Calculated properties

Calculations on CuZn2GaTe4 in I-42m with DFT (r2SCAN) yield a lattice constant a of 6.073 Å and a lattice parameter c of 12.12 Å. With DFT (r2SCAN), we obtain for a Fe atom occupying a Co lattice site (4-fold site) in Co5B2P in Fmmm (1 in 20) a lattice constant a of 7.681 Å, a lattice constant b of 7.685 Å, a lattice parameter c of 9.922 Å, a ⟨d_NN⟩ (dopant site, 4-fold coordination) of 2.241 Å and an atomic volume change ΔΩ/Ω_0 of 0.294 %. Calculations on ordered K0.5Na0.5NbO3 in P4/mmm with hybrid DFT (HSE06) yield a lattice constant a of 5.594 Å, a lattice parameter c of 3.954 Å, a mass per unit volume of 4.615 g cm⁻³, a mean NN distance of 2.140 Å and a mean interatomic distance between niobium and its 6 nearest neighbouring atoms of 1.978 Å. Experimentally, K0.5Na0.5NbO3 (alloy, Amm2) has a density of 4.46 g/cm³ (hot-pressed, dense ceramic). With DFT (r2SCAN), we obtain for a Cl atom occupying a Te lattice site (8-fold site) in Tl4PbTe3 in I4/mcm (1 in 12) a lattice constant a of 8.883 Å, a lattice parameter c of 13.48 Å, a ⟨d_NN⟩ (dopant site, 8-fold coordination) of 3.392 Å and an atomic volume change ΔΩ/Ω_0 of -0.454 %. With DFT (r2SCAN), we obtain for a Si atom occupying a Ti lattice site in delta′-Ti2N in I41/amd (2.78% Si) a lattice constant a of 4.123 Å, a lattice parameter c of 8.800 Å, a ⟨d_NN⟩ (dopant site, 3-fold coordination) of 1.960 Å and an atomic volume change ΔΩ/Ω_0 of -0.900 %. Calculations on Cu substituting for Cd (site 3 of 4) in Cd4Zn2Se3Te3 in P3m1 (1 in 12) with DFT (r2SCAN) yield a lattice constant a of 4.335 Å, a lattice parameter c of 21.53 Å, a ⟨d_NN⟩ (dopant site, 4-fold coordination) of 2.512 Å and an atomic volume change ΔΩ/Ω_0 of -2.030 %. With DFT (r2SCAN), we obtain for LaRhGa in P4/nmm a lattice constant a of 4.334 Å and a lattice parameter c of 7.186 Å. With DFT (r2SCAN), we obtain for an I atom occupying a Te lattice site in Y2Se2Te in Immm (1 in 7) a lattice constant a of 4.248 Å, a lattice constant b of 5.665 Å, a lattice parameter c of 13.25 Å, a ⟨d_NN⟩ (dopant site, 4-fold coordination) of 3.218 Å and an atomic volume change ΔΩ/Ω_0 of -1.088 %. With DFT (r2SCAN), we obtain for an Ag atom occupying an In lattice site (site 2 of 3) in ordered Mg0.5Zn1.5LaIn2 in C222 (1 in 12) a lattice constant a of 6.374 Å, a lattice constant b of 6.378 Å, a lattice parameter c of 11.55 Å, a ⟨d_NN⟩ (dopant site, 4-fold coordination) of 2.681 Å and an atomic volume change ΔΩ/Ω_0 of -0.651 %. With DFT (r2SCAN), we obtain for an As atom occupying a Te lattice site in Na3TeH in Pm-3m (1 in 8) a lattice constant a of 4.705 Å, a ⟨d_NN⟩ (dopant site, 12-fold coordination) of 3.291 Å and an atomic volume change ΔΩ/Ω_0 of -1.089 %. With DFT (PBEsol), we obtain for YInGa4N6 in Cm a lattice constant a of 5.797 Å, a lattice constant b of 10.07 Å, a lattice parameter c of 5.283 Å and an interaxial angle β in the conventional cell of 90.08 deg. With DFT (r2SCAN), we obtain for MnFeNi2 in P4/mmm a lattice constant a of 3.621 Å and a lattice parameter c of 3.509 Å. With r2SCAN+D3(BJ), we obtain for Sn2PtS6 in C2/m a lattice constant a of 13.12 Å, a lattice constant b of 3.623 Å, a lattice parameter c of 8.420 Å, a mass per unit volume of 5.338 g cm⁻³, a mean NN distance of 2.463 Å and an interaxial angle β in the conventional cell of 103.7 deg. Calculations on InGaAlSb3 in Pm with DFT (r2SCAN) yield a lattice constant a of 7.701 Å, a lattice constant b of 4.446 Å and a lattice parameter c of 10.90 Å. Calculations on a Ti atom occupying an In lattice site (site 1 of 4) in In4Ga3Sb7 in Imm2 (1 in 8) with DFT (r2SCAN) yield a lattice constant a of 4.481 Å, a lattice constant b of 4.482 Å, a lattice parameter c of 44.91 Å, a ⟨d_NN⟩ (dopant site, 4-fold coordination) of 2.741 Å and an atomic volume change ΔΩ/Ω_0 of -0.664 %. Calculations on Ga4B3As7 in Cm with DFT (r2SCAN) yield a lattice constant a of 6.486 Å, a lattice constant b of 3.745 Å and a lattice parameter c of 21.79 Å. With DFT (r2SCAN), we obtain for Ag6Cu in Fmmm a lattice constant a of 4.103 Å, a lattice constant b of 4.104 Å, a lattice parameter c of 27.41 Å, a mass per unit volume of 10.23 g cm⁻³, a mean NN distance of 2.805 Å and a mean interatomic distance between copper and its 12 nearest neighbouring atoms of 2.754 Å. With DFT (PBEsol), we obtain for ordered In0.5Ga0.5As in Amm2 a lattice constant a of 16.56 Å, a lattice constant b of 5.494 Å, a lattice parameter c of 5.563 Å, a mass per unit volume of 6.581 g cm⁻³, a mean NN distance of 2.626 Å and a shortest interatomic distance d_min of 2.499 Å. With DFT (r2SCAN), we obtain for SrRh2O6 in P-31m a lattice constant a of 5.184 Å and a lattice parameter c of 5.337 Å. Calculations on a Cr atom occupying a Zn lattice site in ZnGa2O4 in I41/amd (1 in 4) with DFT (r2SCAN) (remark: doubtful: the cell's symmetry or starting geometry may have kept it from a lower structure) yield a lattice constant a of 5.901 Å and a lattice parameter c of 8.441 Å. With DFT (PBEsol), we obtain for a Hf atom occupying an Yb lattice site (3-fold site) in Yb5Cu2Cd in Fmmm (1 in 20) a lattice constant a of 10.69 Å, a lattice constant b of 10.72 Å, a lattice parameter c of 13.61 Å, a ⟨d_NN⟩ (dopant site, 3-fold coordination) of 2.729 Å and an atomic volume change ΔΩ/Ω_0 of -1.873 %. Calculations on TaW5Mo2 in Pbam with DFT (r2SCAN) yield a lattice constant a of 6.355 Å, a lattice constant b of 12.74 Å and a lattice parameter c of 3.172 Å. Calculations on TaSn2SSe5 in Cm with r2SCAN+D3(BJ) yield a lattice constant a of 13.86 Å, a lattice constant b of 3.689 Å and a lattice parameter c of 9.167 Å. With DFT (r2SCAN), we obtain for TiAl5 in Cmmm a lattice constant a of 3.937 Å, a lattice constant b of 12.43 Å, a lattice parameter c of 3.867 Å, a mass per unit volume of 3.207 g cm⁻³, a mean NN distance of 2.760 Å and a shortest interatomic distance d_min of 2.760 Å.